amorphous In-Ga-Zn oxide (In:Ga:Zn = 2:1:1), O atom (neighbours Ga at 1.91 Å (which has 4 O), Zn at 1.96 Å (4 O), In at 2.24 Å (6 O), In at 2.33 Å (6 O); 2.3 Å from the defect) at an O vacancy (charge +2; the missing O was bonded to 1 In and 2 Ga; nearest metals In at 2.0 Å, Ga at 2.6 Å, Ga at 2.7 Å, Zn at 3.1 Å and Zn at 3.3 Å), 1 eV broadening, energy scale calibrated to ZnO's measured peak by r2SCAN with a full core hole (remark: such values missed their lab check; a learned potential made the glass) → photon energy at which the O K-edge absorption cross section first reaches 0.25 Mb 531.59 eV, normalized first moment of the O K-edge XAS spectrum over 528–548 eV 538.64 eV, photon energy of the 1st of 4 absorption maxima at the oxygen K edge 533.1 eV, O K-edge absorption peak energy (2nd of 4 peaks) 538.9 eV, energy of the 3rd of 4 absorption maxima at the oxygen K edge 541.3 eV, energy position of peak 4 of 4 in the O K-edge X-ray absorption near-edge structure 545.9 eV
a-InGaZnO (In:Ga:Zn = 1:4:1), O atom (neighbours Ga at 1.82 Å (which has 5 O), Zn at 1.92 Å (4 O), Zn at 2.03 Å (5 O)), pristine, quenched model 5, 1 eV broadening, energies calibrated against the measured ZnO peak by r2SCAN with a full core hole (remark: such values missed their lab check; a learned potential made the glass) → photon energy at which the O K-edge absorption cross section first reaches 0.25 Mb 532.20 eV, normalized first moment of the O K-edge XAS spectrum over 528–548 eV 538.53 eV, photon energy of the 1st of 2 absorption maxima at the oxygen K edge 536.0 eV, O K-edge absorption peak energy (2nd of 2 peaks) 539.4 eV
amorphous In-Zn-O with In:Zn = 5:1, O atom (neighbours In at 2.05 Å (which has 5 O), In at 2.21 Å (6 O), In at 2.21 Å (5 O)), pristine, quenched model 7, 1 eV broadening, energies calibrated against the measured ZnO peak by r2SCAN with half a core hole (remark: such values missed their lab check; a learned potential made the glass) → photon energy at which the O K-edge absorption cross section first reaches 0.25 Mb 530.76 eV, normalized first moment of the O K-edge XAS spectrum over 528–548 eV 538.02 eV, photon energy of the 1st of 3 absorption maxima at the oxygen K edge 533.0 eV, O K-edge absorption peak energy (2nd of 3 peaks) 536.3 eV, energy of the 3rd of 3 absorption maxima at the oxygen K edge 539.6 eV
amorphous Ga-Zn-O with Ga:Zn = 1:1, O atom (neighbours Ga at 1.83 Å (which has 4 O), Zn at 1.91 Å (4 O), Zn at 1.94 Å (3 O); 3.03 Å from the defect) at an O vacancy (charge 0; the missing O was bonded to 1 Ga and 2 Zn; nearest metals Ga at 1.5 Å, Zn at 1.6 Å, Zn at 1.8 Å, Zn at 2.9 Å and Zn at 3.8 Å), broadened by 1 eV, energy scale aligned to the experimental peak of ZnO by r2SCAN with a full core hole (remark: such values missed their lab check; a learned potential made the glass) → photon energy at which the O K-edge absorption cross section first reaches 0.25 Mb 532.00 eV, normalized first moment of the O K-edge XAS spectrum over 528–548 eV 538.49 eV, O K-edge absorption peak energy (single peak) 535.6 eV
amorphous In-Ga-O with In:Ga = 2:1, mean spectrum of 8 random O atoms, pristine, quenched model 3, 1 eV broadening, energies calibrated against the measured ZnO peak by LAK with a full core hole on r2SCAN geometries (remark: such values missed their lab check; a learned potential made the glass) → photon energy at which the O K-edge absorption cross section first reaches 0.25 Mb 531.46 eV, normalized first moment of the O K-edge XAS spectrum over 528–548 eV 538.36 eV, photon energy of the 1st of 2 absorption maxima at the oxygen K edge 533.3 eV, O K-edge absorption peak energy (2nd of 2 peaks) 538.8 eV
amorphous In-Zn-O with In:Zn = 1:3, O atom (neighbours Zn at 1.98 Å (which has 4 O), Zn at 1.98 Å (4 O), In at 2.07 Å (5 O), Zn at 2.14 Å (5 O)), pristine, quenched model 4, 1 eV broadening, energies calibrated against the measured ZnO peak by r2SCAN with a full core hole (remark: such values missed their lab check; a learned potential made the glass) → photon energy at which the O K-edge absorption cross section first reaches 0.25 Mb 531.79 eV, normalized first moment of the O K-edge XAS spectrum over 528–548 eV 538.57 eV, photon energy of the 1st of 2 absorption maxima at the oxygen K edge 535.2 eV, O K-edge absorption peak energy (2nd of 2 peaks) 537.4 eV
amorphous Ga-Zn-O with Ga:Zn = 5:1, O atom (neighbours Ga at 1.89 Å (which has 4 O), Ga at 1.90 Å (4 O), Ga at 2.02 Å (5 O), Ga at 2.05 Å (5 O); 3.69 Å from the defect) at an O vacancy (charge +2; the missing O was bonded to 3 Ga; nearest metals Ga at 1.8 Å, Ga at 1.9 Å, Ga at 2.6 Å, Ga at 3.2 Å and Ga at 3.3 Å), broadened by 1 eV, energy scale aligned to the experimental peak of ZnO by r2SCAN with a full core hole (remark: such values missed their lab check; a learned potential made the glass; includes a lasting rearrangement of the glass) → photon energy at which the O K-edge absorption cross section first reaches 0.25 Mb 533.57 eV, normalized first moment of the O K-edge XAS spectrum over 528–548 eV 538.94 eV, photon energy of the 1st of 3 absorption maxima at the oxygen K edge 536.0 eV, O K-edge absorption peak energy (2nd of 3 peaks) 538.0 eV, energy of the 3rd of 3 absorption maxima at the oxygen K edge 540.1 eV
a-InGaZnO (In:Ga:Zn = 5:1:3), O atom (neighbours Ga at 1.84 Å (which has 4 O), Zn at 1.94 Å (4 O), Zn at 2.20 Å (5 O), Zn at 2.40 Å (5 O); 3.26 Å from the defect) at an O vacancy (charge +2; the missing O was bonded to 2 In and 2 Zn; nearest metals Zn at 2.4 Å, In at 2.6 Å, Zn at 2.6 Å, In at 2.7 Å and In at 3.3 Å), broadened by 1 eV, energy scale aligned to the experimental peak of ZnO by r2SCAN with a full core hole (remark: such values missed their lab check; a learned potential made the glass; includes a lasting rearrangement of the glass) → photon energy at which the O K-edge absorption cross section first reaches 0.25 Mb 531.50 eV, normalized first moment of the O K-edge XAS spectrum over 528–548 eV 538.29 eV, photon energy of the 1st of 2 absorption maxima at the oxygen K edge 534.8 eV, O K-edge absorption peak energy (2nd of 2 peaks) 537.7 eV
amorphous phase of InGaZnO4 (270 K/ps quench), O atom (neighbours Ga at 1.81 Å (which has 4 O), Zn at 1.95 Å (5 O), In at 2.14 Å (5 O)), pristine, quenched model 6, 1 eV broadening, energies calibrated against the measured ZnO peak by r2SCAN with half a core hole (remark: such values missed their lab check; a learned potential made the glass) → photon energy at which the O K-edge absorption cross section first reaches 0.25 Mb 531.71 eV, normalized first moment of the O K-edge XAS spectrum over 528–548 eV 538.99 eV, photon energy of the 1st of 2 absorption maxima at the oxygen K edge 535.0 eV, O K-edge absorption peak energy (2nd of 2 peaks) 539.9 eV
amorphous In-Ga-O with In:Ga = 1:5, O atom (neighbours Ga at 1.98 Å (which has 6 O), In at 2.11 Å (5 O), In at 2.12 Å (5 O)), pristine, quenched model 7, 1 eV broadening, energies calibrated against the measured ZnO peak by LAK with a full core hole on r2SCAN geometries (remark: such values missed their lab check; a learned potential made the glass) → photon energy at which the O K-edge absorption cross section first reaches 0.25 Mb 531.42 eV, normalized first moment of the O K-edge XAS spectrum over 528–548 eV 538.40 eV, photon energy of the 1st of 4 absorption maxima at the oxygen K edge 532.6 eV, O K-edge absorption peak energy (2nd of 4 peaks) 535.8 eV, energy of the 3rd of 4 absorption maxima at the oxygen K edge 540.8 eV, energy position of peak 4 of 4 in the O K-edge X-ray absorption near-edge structure 544.0 eV
a-InGaZnO (In:Ga:Zn = 3:2:1), O atom (neighbours Ga at 1.88 Å (which has 4 O), In at 2.13 Å (6 O), In at 2.26 Å (6 O)), pristine, quenched model 5, 1 eV broadening, energies calibrated against the measured ZnO peak by r2SCAN with half a core hole (remark: such values missed their lab check; a learned potential made the glass) → photon energy at which the O K-edge absorption cross section first reaches 0.25 Mb 531.71 eV, normalized first moment of the O K-edge XAS spectrum over 528–548 eV 538.17 eV, O K-edge absorption peak energy (single peak) 534.4 eV
a-InGaZnO (In:Ga:Zn = 1:2:1), O atom (neighbours Zn at 1.94 Å (which has 4 O), Ga at 1.98 Å (5 O), Zn at 2.08 Å (4 O), Ga at 2.15 Å (5 O); 2.52 Å from the defect) at an O vacancy (charge +2; the missing O was bonded to 1 In and 2 Zn; nearest metals Zn at 2.0 Å, In at 2.0 Å, Zn at 2.1 Å, Ga at 3.5 Å and In at 3.7 Å), broadened by 1 eV, energy scale aligned to the experimental peak of ZnO by r2SCAN with half a core hole (remark: such values missed their lab check; a learned potential made the glass; includes a lasting rearrangement of the glass) → photon energy at which the O K-edge absorption cross section first reaches 0.25 Mb 532.17 eV, normalized first moment of the O K-edge XAS spectrum over 528–548 eV 538.67 eV, photon energy of the 1st of 2 absorption maxima at the oxygen K edge 534.8 eV, O K-edge absorption peak energy (2nd of 2 peaks) 538.2 eV
amorphous Ga-Zn-O with Ga:Zn = 1:5, O atom (neighbours Ga at 1.83 Å (which has 4 O), Zn at 1.99 Å (4 O), Zn at 2.02 Å (4 O), Zn at 2.27 Å (5 O)), pristine, quenched model 6, 1 eV broadening, energies calibrated against the measured ZnO peak by r2SCAN with half a core hole (remark: such values missed their lab check; a learned potential made the glass) → photon energy at which the O K-edge absorption cross section first reaches 0.25 Mb 531.65 eV, normalized first moment of the O K-edge XAS spectrum over 528–548 eV 538.90 eV, photon energy of the 1st of 2 absorption maxima at the oxygen K edge 537.7 eV, O K-edge absorption peak energy (2nd of 2 peaks) 540.0 eV
amorphous In-Zn-O with In:Zn = 1:2, O atom (of a hydroxyl; neighbours In at 2.15 Å (which has 6 O), In at 2.16 Å (5 O); H at 1.005 Å; 1.01 Å from the defect) at interstitial H (charge +1; as a hydroxyl; nearest metals Zn at 2.2 Å, In at 2.5 Å, In at 2.7 Å, Zn at 2.8 Å and Zn at 2.9 Å), broadened by 1 eV, energy scale aligned to the experimental peak of ZnO by r2SCAN with half a core hole (remark: such values missed their lab check; a learned potential made the glass) → photon energy at which the O K-edge absorption cross section first reaches 0.25 Mb 532.65 eV, normalized first moment of the O K-edge XAS spectrum over 528–548 eV 539.93 eV, photon energy of the 1st of 3 absorption maxima at the oxygen K edge 535.4 eV, O K-edge absorption peak energy (2nd of 3 peaks) 539.2 eV, energy of the 3rd of 3 absorption maxima at the oxygen K edge 546.5 eV
amorphous Ga-Zn oxide (Ga:Zn = 2:1), O atom (of a hydroxyl; neighbours Ga at 1.89 Å (which has 4 O), Zn at 2.15 Å (4 O), Zn at 2.15 Å (5 O); H at 0.977 Å; 0.98 Å from the defect) at interstitial H (charge +1; as a hydroxyl; nearest metals Ga at 2.3 Å, Zn at 2.6 Å, Zn at 2.6 Å, Ga at 3.1 Å and Zn at 3.1 Å), 1 eV broadening, energy scale calibrated to ZnO's measured peak by r2SCAN with a full core hole (remark: such values missed their lab check; a learned potential made the glass) → photon energy at which the O K-edge absorption cross section first reaches 0.25 Mb 534.25 eV, normalized first moment of the O K-edge XAS spectrum over 528–548 eV 539.28 eV, photon energy of the 1st of 2 absorption maxima at the oxygen K edge 536.4 eV, O K-edge absorption peak energy (2nd of 2 peaks) 543.9 eV
a-InGaZnO (In:Ga:Zn = 1:1:2), O atom (neighbours Ga at 1.86 Å (which has 4 O), Zn at 2.00 Å (4 O), Zn at 2.04 Å (5 O), Zn at 2.09 Å (5 O)), pristine, quenched model 6, 1 eV broadening, energies calibrated against the measured ZnO peak by LAK with a full core hole on r2SCAN geometries (remark: such values missed their lab check; a learned potential made the glass) → photon energy at which the O K-edge absorption cross section first reaches 0.25 Mb 532.61 eV, normalized first moment of the O K-edge XAS spectrum over 528–548 eV 538.67 eV, photon energy of the 1st of 2 absorption maxima at the oxygen K edge 535.2 eV, O K-edge absorption peak energy (2nd of 2 peaks) 538.1 eV
a-InGaZnO (In:Ga:Zn = 1:3:6), O atom (of those within 4 Å) whose 1s level changes most at an O vacancy (charge 0) by r2SCAN with half a core hole (remark: such values missed their lab check; a learned potential made the glass; some sites may ionize in a larger cell; some sites include a lasting rearrangement of the glass) → mean O K-edge absorption threshold energy over the 9 sites coordinated to 1 Ga and 3 Zn (defined at 0.25 Mb, 1 eV broadening, energy axis calibrated on the measured ZnO peak) 531.93 eV, O K-edge XAS onset energy averaged over the 5 sites coordinated by 1 In, 1 Ga and 2 Zn (at a cross section of 0.25 Mb, broadened by 1 eV, aligned to the experimental ZnO peak) 531.78 eV, mean O K-edge absorption threshold energy over the 3 sites coordinated to 1 In and 3 Zn (defined at 0.25 Mb, 1 eV broadening, energy axis calibrated on the measured ZnO peak) 531.46 eV, 33-site mean of the normalised first moment M1/M0 of the O K-edge XAS (528–548 eV integration window, 1 eV broadening, calibrated against the measured ZnO peak) 538.82 eV, O K-edge absorption centroid (528–548 eV, 1 eV broadening, calibrated to the measured ZnO peak, minimum over 33 sites) 538.17 eV, highest O K-edge XAS centroid among 33 sites (528–548 eV window, 1 eV broadening, aligned to the experimental peak of ZnO) 539.53 eV
amorphous In-Ga-O with In:Ga = 3:1, O atom (neighbours Ga at 1.97 Å (which has 5 O), Ga at 2.05 Å (6 O), In at 2.33 Å (6 O), In at 2.33 Å (6 O)), pristine, quenched model 6, 1 eV broadening, energies calibrated against the measured ZnO peak by LAK with a full core hole on r2SCAN geometries (remark: such values missed their lab check; a learned potential made the glass) → photon energy at which the O K-edge absorption cross section first reaches 0.25 Mb 531.76 eV, normalized first moment of the O K-edge XAS spectrum over 528–548 eV 538.62 eV, photon energy of the 1st of 3 absorption maxima at the oxygen K edge 535.0 eV, O K-edge absorption peak energy (2nd of 3 peaks) 537.3 eV, energy of the 3rd of 3 absorption maxima at the oxygen K edge 540.0 eV
a-InGaZnO (In:Ga:Zn = 2:3:1), O atom (of a hydroxyl; neighbours In at 2.14 Å (which has 5 O), In at 2.37 Å (6 O), In at 2.43 Å (5 O); H at 0.986 Å; 0.99 Å from the defect) at interstitial H (charge +1; as a hydroxyl; nearest metals In at 2.5 Å, In at 2.6 Å, In at 2.8 Å, In at 2.9 Å and Ga at 3.1 Å), broadened by 1 eV, energy scale aligned to the experimental peak of ZnO by LAK with a full core hole on r2SCAN geometries (remark: such values missed their lab check; a learned potential made the glass) → photon energy at which the O K-edge absorption cross section first reaches 0.25 Mb 533.31 eV, normalized first moment of the O K-edge XAS spectrum over 528–548 eV 538.87 eV, photon energy of the 1st of 2 absorption maxima at the oxygen K edge 536.9 eV, O K-edge absorption peak energy (2nd of 2 peaks) 540.8 eV
amorphous In-Zn-O with In:Zn = 2:1, O atom (of a hydroxyl; neighbours In at 2.13 Å (which has 5 O), Zn at 2.25 Å (4 O), In at 2.28 Å (6 O); H at 1.018 Å; 1.02 Å from the defect) at interstitial H (charge +1; as a hydroxyl; nearest metals In at 2.5 Å, In at 2.6 Å, Zn at 2.7 Å, In at 2.8 Å and Zn at 2.9 Å), broadened by 1 eV, energy scale aligned to the experimental peak of ZnO by r2SCAN with half a core hole (remark: such values missed their lab check; a learned potential made the glass) → photon energy at which the O K-edge absorption cross section first reaches 0.25 Mb 532.76 eV, normalized first moment of the O K-edge XAS spectrum over 528–548 eV 539.92 eV, photon energy of the 1st of 2 absorption maxima at the oxygen K edge 534.8 eV, O K-edge absorption peak energy (2nd of 2 peaks) 540.8 eV
a-InGaZnO (In:Ga:Zn = 5:1:6), O atom (neighbours In at 2.09 Å (which has 5 O), Zn at 2.15 Å (4 O), Zn at 2.16 Å (5 O), In at 2.26 Å (6 O)), pristine, quenched model 5, 1 eV broadening, energies calibrated against the measured ZnO peak by r2SCAN with half a core hole (remark: such values missed their lab check; a learned potential made the glass) → photon energy at which the O K-edge absorption cross section first reaches 0.25 Mb 530.61 eV, normalized first moment of the O K-edge XAS spectrum over 528–548 eV 538.16 eV, photon energy of the 1st of 4 absorption maxima at the oxygen K edge 533.7 eV, O K-edge absorption peak energy (2nd of 4 peaks) 537.9 eV, energy of the 3rd of 4 absorption maxima at the oxygen K edge 539.7 eV, energy position of peak 4 of 4 in the O K-edge X-ray absorption near-edge structure 543.5 eV
a-InGaZnO (In:Ga:Zn = 2:2:1), O atom (neighbours Zn at 2.05 Å (which has 4 O), In at 2.14 Å (6 O), In at 2.15 Å (5 O), In at 2.18 Å (6 O)), pristine, quenched model 8, 1 eV broadening, energies calibrated against the measured ZnO peak by LAK with a full core hole on r2SCAN geometries (remark: such values missed their lab check; a learned potential made the glass) → photon energy at which the O K-edge absorption cross section first reaches 0.25 Mb 531.72 eV, normalized first moment of the O K-edge XAS spectrum over 528–548 eV 538.34 eV, photon energy of the 1st of 2 absorption maxima at the oxygen K edge 534.0 eV, O K-edge absorption peak energy (2nd of 2 peaks) 539.1 eV
a-InGaZnO (In:Ga:Zn = 2:1:3), O atom (neighbours Zn at 1.97 Å (which has 4 O), In at 2.14 Å (5 O), Zn at 2.20 Å (4 O), In at 2.29 Å (6 O)), pristine, quenched model 4, 1 eV broadening, energies calibrated against the measured ZnO peak by LAK with a full core hole on r2SCAN geometries (remark: such values missed their lab check; a learned potential made the glass) → photon energy at which the O K-edge absorption cross section first reaches 0.25 Mb 531.11 eV, normalized first moment of the O K-edge XAS spectrum over 528–548 eV 537.99 eV, photon energy of the 1st of 4 absorption maxima at the oxygen K edge 533.0 eV, O K-edge absorption peak energy (2nd of 4 peaks) 534.6 eV, energy of the 3rd of 4 absorption maxima at the oxygen K edge 536.7 eV, energy position of peak 4 of 4 in the O K-edge X-ray absorption near-edge structure 538.2 eV
amorphous In-Ga oxide (In:Ga = 1:2), O atom (of a hydroxyl; neighbours Ga at 1.86 Å (which has 5 O), In at 2.28 Å (5 O); H at 0.973 Å; 0.97 Å from the defect) at interstitial H (charge +1; as a hydroxyl; nearest metals Ga at 2.5 Å, In at 2.9 Å, In at 2.9 Å, Ga at 3.0 Å and Ga at 3.2 Å), 1 eV broadening, energy scale calibrated to ZnO's measured peak by LAK with a full core hole on r2SCAN geometries (remark: such values missed their lab check; a learned potential made the glass; the structure isn't a minimum in HSE06) → photon energy at which the O K-edge absorption cross section first reaches 0.25 Mb 533.81 eV, normalized first moment of the O K-edge XAS spectrum over 528–548 eV 539.18 eV, photon energy of the 1st of 2 absorption maxima at the oxygen K edge 536.6 eV, O K-edge absorption peak energy (2nd of 2 peaks) 540.2 eV
a-InGaZnO (In:Ga:Zn = 4:2:3), O atom (neighbours In at 2.06 Å (which has 5 O), In at 2.17 Å (6 O), Zn at 2.17 Å (5 O), In at 2.18 Å (6 O)), pristine, quenched model 6, 1 eV broadening, energies calibrated against the measured ZnO peak by LAK with a full core hole on r2SCAN geometries (remark: such values missed their lab check; a learned potential made the glass) → photon energy at which the O K-edge absorption cross section first reaches 0.25 Mb 531.53 eV, normalized first moment of the O K-edge XAS spectrum over 528–548 eV 538.46 eV, photon energy of the 1st of 4 absorption maxima at the oxygen K edge 533.8 eV, O K-edge absorption peak energy (2nd of 4 peaks) 538.2 eV, energy of the 3rd of 4 absorption maxima at the oxygen K edge 540.0 eV, energy position of peak 4 of 4 in the O K-edge X-ray absorption near-edge structure 541.9 eV
amorphous In-Zn-O with In:Zn = 1:5, O atom (neighbours Zn at 1.91 Å (which has 4 O), Zn at 1.96 Å (4 O), Zn at 2.01 Å (4 O), Zn at 2.24 Å (4 O)), pristine, quenched model 4, 1 eV broadening, energies calibrated against the measured ZnO peak by LAK with a full core hole on r2SCAN geometries (remark: such values missed their lab check; a learned potential made the glass) → photon energy at which the O K-edge absorption cross section first reaches 0.25 Mb 531.57 eV, normalized first moment of the O K-edge XAS spectrum over 528–548 eV 538.36 eV, photon energy of the 1st of 3 absorption maxima at the oxygen K edge 534.9 eV, O K-edge absorption peak energy (2nd of 3 peaks) 543.5 eV, energy of the 3rd of 3 absorption maxima at the oxygen K edge 547.2 eV
amorphous In-Ga-Zn oxide (In:Ga:Zn = 3:1:2), O atom (neighbours Ga at 1.83 Å (which has 4 O), In at 2.11 Å (5 O), Zn at 2.18 Å (4 O), In at 2.33 Å (6 O); 1.65 Å from the defect) at an O vacancy (charge +2; the missing O was bonded to 1 In, 2 Ga and 1 Zn; nearest metals Zn at 2.2 Å, Ga at 2.3 Å, Ga at 2.4 Å, In at 2.5 Å and Zn at 3.4 Å), 1 eV broadening, energy scale calibrated to ZnO's measured peak by LAK with a full core hole on r2SCAN geometries (remark: such values missed their lab check; a learned potential made the glass) → photon energy at which the O K-edge absorption cross section first reaches 0.25 Mb 532.12 eV, normalized first moment of the O K-edge XAS spectrum over 528–548 eV 538.36 eV, photon energy of the 1st of 3 absorption maxima at the oxygen K edge 534.5 eV, O K-edge absorption peak energy (2nd of 3 peaks) 536.9 eV, energy of the 3rd of 3 absorption maxima at the oxygen K edge 543.9 eV
amorphous Ga-Zn-O with Ga:Zn = 1:2, O atom (neighbours Ga at 1.87 Å (which has 4 O), Zn at 1.97 Å (4 O), Zn at 2.03 Å (4 O), Zn at 2.43 Å (5 O); 2.29 Å from the defect) at an O vacancy (charge +2; the missing O was bonded to 1 Ga and 2 Zn; nearest metals Zn at 2.0 Å, Ga at 2.0 Å, Zn at 2.2 Å, Ga at 3.2 Å and Zn at 3.2 Å), broadened by 1 eV, energy scale aligned to the experimental peak of ZnO by LAK with a full core hole on r2SCAN geometries (remark: such values missed their lab check; a learned potential made the glass; includes a lasting rearrangement of the glass) → photon energy at which the O K-edge absorption cross section first reaches 0.25 Mb 531.95 eV, normalized first moment of the O K-edge XAS spectrum over 528–548 eV 538.06 eV, photon energy of the 1st of 2 absorption maxima at the oxygen K edge 533.7 eV, O K-edge absorption peak energy (2nd of 2 peaks) 539.3 eV
amorphous In-Ga-Zn oxide (In:Ga:Zn = 3:1:1), O atom (neighbours Zn at 1.84 Å (which has 4 O), Zn at 1.89 Å (4 O), In at 2.09 Å (6 O)), defect-free, quenched sample 5, 1 eV broadening, energy scale calibrated to ZnO's measured peak by r2SCAN with half a core hole (remark: such values missed their lab check; a learned potential made the glass) → photon energy at which the O K-edge absorption cross section first reaches 0.25 Mb 531.79 eV, normalized first moment of the O K-edge XAS spectrum over 528–548 eV 538.79 eV, photon energy of the 1st of 3 absorption maxima at the oxygen K edge 534.0 eV, O K-edge absorption peak energy (2nd of 3 peaks) 535.3 eV, energy of the 3rd of 3 absorption maxima at the oxygen K edge 539.7 eV